Computed values

Within r2SCAN, AuLaBa₂O₆ in #225 is found to have a density of 7.375 g/cc, an average nearest-neighbor distance of 2.235 Å, an a-axis lattice constant of 8.601 Å and an average of the 6 shortest interatomic distances from the La site of 2.307 Å.